DFT results

compound	functional	bulk modulus B0 [GPa]
Laves phase Bi2Rb	PET-OMAD-S (machine-learned potential)	30